Calculated properties

Within DD-PBE0 on HSE06 geometries, Lu on Hf's site next to a vacancy of O in monoclinic HfO2 (space group P21/c) (charge 0, spin 1/2, on the O site with 3 Hf at a mean 2.08 Å, about C1 symmetry, nucleus: O with 2 Hf at 2.02 to 2.04 Å and 1 Lu at 2.21 Å, 3.67 Å from the atom with the most spin) is found to have an a_iso(¹⁷O) of -8.42 MHz, an anisotropic ¹⁷O hyperfine coupling constant b (A∥ = a + 2b) of -2.16 MHz, an oxygen-17 quadrupole coupling constant (QCC) of 1.18 MHz and an integrated spin magnetization in the atom's Voronoi volume of 0.032 electrons.
Within RPBE//rev-vdW-DF2, the reaction NiCl* → Ni* + Cl* on Ni/Si-terminated NiSi(010) (axes b < a < c) (remark: this method puts whole depositions too far uphill) is found to have a reaction energy with each species adsorbed separately of -0.18 eV.
Within HSE06, Bi on Al's site in AlSb (space group F-43m) (with the pure elements as reservoirs) (remark: not checked against measurements) is found to have a formation energy with the Fermi level at midgap of 1.91 eV, a most stable charge state with the Fermi level at midgap of 0.00 e, a formation energy (charge +2, Fermi level at VBM) of 1.04 eV, a formation energy (charge +1, Fermi level at VBM) of 1.23 eV and a formation energy (charge 0, Fermi level at VBM) of 1.91 eV.
Within LDA, N,H-codoped polar orthorhombic ZrO2 (Pca2_1) with N on 3.12% and H on 3.12% of the anion sites (no applied stress, Zr32O60N2H2 supercell, polarity inversion in 32 f.u. via the lowest-energy unconstrained route found) (remark: not checked against measurements; its saddle is one of uniform reversal) is found to have a polarization switching barrier of 28.9 meV per formula unit.
Within LAK + Landauer transport, Ru at the Σ5 (310)[001] symmetric tilt grain boundary of Ir (fcc) (Ir-site substitution, solute areal density 1.07 nm⁻²) (remark: the same calculation in r2SCAN missed its lab check on pure metals' clean boundaries; may not be converged) is found to have a RA_doped − RA_clean of 0.013 fΩ m², a specific resistance of 0.833 fΩ m², a mean electron reflectivity of 62.6 % and a ballistic Landauer conductance per unit area of 0.7521 ×10¹⁵ S/m².
Within rev-vdW-DF2, Ga on 1L 1T-SnS2 (one adsorbed atom) (remark: the same calculation in r2SCAN+rVV10 missed its lab check on barriers) is found to have an Ed (hopping, easiest direction) of 0.136 eV.
Within PBEsol on rescaled r2SCAN geometries, the Cu-F pair (Cu on Al's site and F off-centre on a vacant Al site) in aluminum (space group No. 225) (4.26 Å pair in a 108-site cell, parent sites 2.82 Å apart, no host atom common to both first shells, F–Al coordination number 3) (remark: the same calculation in r2SCAN missed its lab check on indium's pairs in Cu and Ag; may include binding to the vacancy beside F; may not be converged with the k-mesh) is found to have a binding energy of the complex (positive if association is favoured) of -0.002 eV.
Within r2SCAN+rVV10//rev-vdW-DF2, N(CH3)2 on Pt(111) (remark: the same calculation in rev-vdW-DF2 missed its lab check) is found to have a formation energy referenced to gas-phase CH4, NH3 and H2 of 1.51 eV.
Within LDA, the polar Pca2₁ phase of HfO2 with 6.25 cat.% Ti ((001) thin film, in-plane biaxial strain +1%, one Hf30Ti2O64 quasirandom supercell, homogeneous ferroelectric switching along the Pbcm path in which O²⁻ penetrates the cation planes) (remark: not checked against measurements) is found to have a polarization switching barrier of 151.6 meV per formula unit, an energy difference between the reversed and initial states at fixed dopant positions of 0.1 meV per formula unit and a Ps = ΔP/2 along the c axis of 68.6 μC/cm².
Within DD-PBE0 on HSE06 geometries, Rh on Ge's site in rutile GeO2 (space group P42/mnm) (charge 0, spin 1/2, about D2h symmetry) is found to have a total spin population on the Ge atoms of -0.01 electrons, a total spin population on the O atoms of 0.31 electrons and a total spin population on the Rh atoms of 0.69 electrons.
Within optB88-vdW//rev-vdW-DF2, CH2CH2OH adsorbed on CH2CHCHCH2-precovered Ru(0001) with 2.0 CH2CHCHCH2 per nm² (lateral cell area: 1.02 nm²) (remark: the same calculation in rev-vdW-DF2 missed its lab check on clean surfaces) is found to have a formation energy referenced to gas-phase CH4, H2O and H2 of 1.42 eV and a change in adsorption energy relative to the clean surface (positive = weaker binding) of 0.20 eV.
Within ωB97M-V//ωB97X-D3(BJ), the gas-phase protolysis TaH(NH2)2Cp2 + NH3 → Ta(NH2)3Cp2 + H2 is found to have a transmission coefficient κ (Eckart tunneling, highest TS, 100 °C) of 2.6, a transmission coefficient κ (Eckart tunneling, highest TS, 200 °C) of 1.8, a transmission coefficient κ (Eckart tunneling, highest TS, 300 °C) of 1.5 and a transmission coefficient κ (Eckart tunneling, highest TS, 400 °C) of 1.3.
The band of the Si-N stretch of NH bonded to C and Si (mixed with the rock of SiH2 bonded to N and O; one mode per cell) at the reacting site before the step O-H* + O-SiH2(NHtBu)* → (O)2SiH2* + tBuNH2 (earlier: SiH2(NHtBu)2 binds at O-H and loses NHtBu as tBuNH2) on amorphous InGaZnO4 with 6.9 OH per nm² (1.2 nm² cell) was studied in r2SCAN+rVV10 (remark: one small patch, and a learned potential made the glass), where its avg. bond length (stretching bonds) equals 1.742 Å, its Cartesian spring constant between the bonded atoms along the internuclear axis equals 18.2 eV/Å² and its proportion of the band due to the named motion equals 19 %.
A free-standing 1 nm thick (0001) film of Cu2Al3 (space group P-3m1) (10 atomic layers, both faces Al-terminated and cut 0.95 Å above the next Cu layer) was studied in r2SCAN, where its g(EF), electronic density of states per atom at the Fermi level equals 0.447 states/(eV atom).
Within r2SCAN molecular dynamics, one impact of a neutral 15 eV Ar atom on self-supported h-BN sheet one atomic layer thick (incident along the normal, aimed at a point 0.1 Å from the middle of the widest gap between the top atoms, on a line that passes 1.35 Å from N at the top and 1.38 Å from B at the top, slab at 0 K, depths below the host's highest atom, negative above it) (remark: one trajectory, not a mean) is found to have a depth of the incident particle at 1.3 fs of -3.24 Å, a depth of the incident particle at 8.9 fs of -2.59 Å, a depth of the incident particle at 16.6 fs of -1.96 Å, a depth of the incident particle at 26.7 fs of -1.32 Å, a depth of the incident particle at 62.9 fs of -1.54 Å and a depth of the incident particle at 87.6 fs of -2.15 Å.
An O atom (bonded to 3 Al at 1.77 to 1.85 Å; 3.2 Å from the defect's centre; 3.5 Å into the amorphous Al2O3 from the interface) at an O vacancy (charge +2; 1.2 Å into the amorphous Al2O3 from the interface) in a stack of amorphous Al2O3 on amorphous InGa3Zn2O8 was studied in HSE06 ΔSCF (remark: atoms' shifts narrowly missed their lab check; one small model of the interface; includes a wider rearrangement of the stack; atoms move off their sites), where its EB(O 1s, with defect) − EB(O 1s, same atom without defect) equals 1.14 eV.